DFT results

## FeCo4Ni8 (#12), (110) surface, slab thickness = 9.5 Å
CHGNet 0.3.0 (machine-learned potential) results
surface energy: 1.89 J/m2

## In2Al3P2As3 (Imm2)
r2SCAN meta-GGA results
formation energy: -0.54 eV/atom

## SnGeCSi5 (#16)
r2SCAN meta-GGA results
remark: doubtful: the cell and its end members may not have kept one structure
energy of mixing from SnGe2Si5 and SnC2Si5 in the P-42m structure: 62.24 meV/atom

## MgRh2Ni (#119), point defect Mg_Ni^{0}, calculated in a cell of 32 atoms
HSE06 hybrid DFT results
density of states within about 0.4 eV of the Fermi level: 0.563 states/eV per atom

## Ca2AuO2Cl (#166)
AM05 results
volume: 18.8 Å³/atom

## Ca2TiGeO6 (#87)
HSE06 hybrid DFT results
density: 4.586 g/cm³
mean distance to the nearest neighbour: 1.998 Å
lattice constant a: 5.301 Å
lattice constant c: 7.644 Å
mean distance from Ti to its 6 nearest neighbours: 1.939 Å
mean distance from Ge to its 6 nearest neighbours: 1.882 Å

## GeSiN2O (#9), (010) surface, slab thickness = 8.5 Å
HSE06 hybrid DFT results
calculated band gap: 3.86 eV

## AuBi2Sb (#166), (10-10) surface, slab thickness = 3.7 Å
HSE06 hybrid DFT results
calculated band gap: 0.00 eV

## ordered Cd0.5Hg0.5Te (#62), (100) surface, slab thickness = 11.6 Å
HSE06 hybrid DFT results
calculated band gap: 1.60 eV

## Ga6PAs5 (Pmm2), Pb substituting for Ga (site 3 of 4), 1 in 12
TM results
calculated widest gap near the Fermi level: 0.264 eV
calculated gap between filled and empty levels: 0.000 eV

## HfNb4N5 (I4/m), (100) surface, 3.5 Å film
EV93 results
density of states within about 0.2 eV of the Fermi level: 0.346 states/eV per atom

## NbVO5 (Pmn21), Hf substituting for Nb, 25% Hf
GGA-PBEsol results
remark: doubtful: the moment doesn't fit the electron count, so bands are partly filled on this k-mesh
net spin moment of the cell: 0.728 μB
largest spin moment on one atom: 0.162 μB

## Cu2ZrS3 (#12), (001) surface, slab thickness = 6.4 Å
PET-MAD-S 1.6 (machine-learned potential) results
surface energy: 0.43 J/m2

## Ga4NP2As (#156), point defect Ga_i^{0}, calculated in a cell of 32 atoms
r2SCAN meta-GGA results
density of states within about 0.4 eV of the Fermi level: 0.095 states/eV per atom

## RuRh2NiAl4 (P4mm), (110) surface, 4.2 Å film
GGA-PBEsol results
surface energy: 2.29 J/m2

## Hf4InC2As (P-6m2), neutral In interstitial, 32-atom cell, from the pure elements
r2SCAN meta-GGA results
formation energy: 2.13 eV